Simulation summary

| formula | space group | method | remark | effective mass of electrons [m₀] |
|---|---|---|---|---|
| BaCaCdP2 | Cmc21 | PBEsol | - | 0.35 |
| Te4Sb3AsCl4 | Cm | rVV10 | doubtful | 0.28 |
| NaYOsH6 | F-43m | PBEsol+D3(BJ) | - | 0.63 |
| MgLu2TiO6 | R-3 | r²SCAN | doubtful | 2.81 |
| Rb4SnPbAs4 | I222 | r²SCAN | doubtful | 0.23 |
| Sr2AgSb | R-3m | rMS-RPBEl | doubtful: the gap is so narrow that the bands may be inverted | 0.15 |
| K2MgI4 | I4/mmm | PBEsol | - | 0.66 |
| SrCaSn2TeS3 | Pm | HSE06 | doubtful | 0.61 |
| AuVO3 | Cm | optB88-vdW | - | 1.00 |
| YAuOSe | Cmme | rev-vdW-DF2 | - | 0.80 |
| Cd3ZnTe3S | Pmm2 | PBEsol | - | 0.06 |
| AlB4N5 | R3m | r2SCAN-L | - | 0.51 |
| TlSnGaF6 | P3 | PBEsol | - | 0.72 |
| Cs2HgSnTe4 | I-42m | PBEsol | - | 0.29 |
| K3TlF4 | Pm-3m | r²SCAN | - | 0.70 |
| SrPb2Br5Cl | Cm | SCAN+rVV10 | - | 0.81 |